Computed values

| compound | symmetry | system | theory | remark | Sn-S bond length (most elongated bond of this type) under a shear strain of 0% [Å] | Sn-S bond length (most elongated bond of this type) under a shear strain of 1.4% [Å] | Sn-S bond length (most elongated bond of this type) under a shear strain of 3.5% [Å] | Sn-S bond length (most elongated bond of this type) under a shear strain of 5.2% [Å] | Sn-S bond length (most elongated bond of this type) under a shear strain of 6.1% [Å] | Sn-S bond length (most elongated bond of this type) under a shear strain of 7% [Å] |
|---|---|---|---|---|---|---|---|---|---|---|
| trigonal stannic sulfide (SnS2) | P-3m1, no. 164 | 1T, (0001)[1-100] shear, other stresses relaxed | r2SCAN+rVV10 | the indices depend on the axes' setting, which may be turned 180° about c from the usual one | 2.572 | 2.574 | 2.577 | 2.578 | 2.579 | 2.578 |